Simulation summary

## Cd$_{4}$SnGeSi$_{2}$N$_{8}$ (P1)
PBE+D3 results
harmonic average of the effective mass of holes over crystal directions: 1.260 mₑ

## monoclinic rubidium molybdate, +2.25% uniaxial strain along [100]
DFT (PBEsol) results
harmonic average of the effective mass of holes over crystal directions: 3.711 mₑ
E$_{strain}$: 0.953 meV atom⁻¹
longitudinal stress in uniaxial tension (+) or compression (−): 0.786 GPa

## CsInS$_{2}$ (I4/mcm)
WC results
harmonic average of the effective mass of holes over crystal directions: 0.683 mₑ

## LiLaTi$_{2}$O$_{6}$ (Pmm2)
PBE+U results
remark: doubtful
harmonic average of the effective mass of holes over crystal directions: 1.465 mₑ

## GeSi$_{4}$C$_{5}$ (Imm2)
GFN1-xTB (tight binding) results
remark: doubtful
harmonic average of the effective mass of holes over crystal directions: 0.703 mₑ

## NaLiI$_{6}$O$_{16}$ (P$\bar{4}$), +1.6% biaxial strain in the (100) plane
r2SCAN+D3(BJ)-ATM results
remark: doubtful: the cells may differ in a second way, such as a distortion that only some of them made, so their differences needn't come from the stated change
harmonic average of the effective mass of holes over crystal directions: 2.788 mₑ

## AgTa$_{3}$O$_{8}$ (Pmmn)
DFT (PBE) results
remark: doubtful
harmonic average of the effective mass of holes over crystal directions: 3.479 mₑ

## Ba$_{3}$SrTa$_{2}$O$_{9}$ (P6$_{3}$/mmc)
SCAN results
harmonic average of the effective mass of holes over crystal directions: 2.631 mₑ

## K5CuSe3 (P-62m)
MS2 results
remark: doubtful
harmonic average of the effective mass of holes over crystal directions: 3.426 mₑ

## Cu4ClI3 (Cm)
GFN1-xTB (tight binding) results
harmonic average of the effective mass of holes over crystal directions: 1.166 mₑ

## Al$_{4}$Se$_{3}$S (P3m1)
DFT-LDA results
harmonic average of the effective mass of holes over crystal directions: 0.425 mₑ
shear modulus (VRH average): 18.69 GPa
VRH Young's modulus: 46.98 GPa
C11: 103.2 GPa
C12: 26.88 GPa

## Mg$_{2}$ZrSiO$_{6}$ (R3)
DFT (PBE) results
remark: doubtful
harmonic average of the effective mass of holes over crystal directions: 2.618 mₑ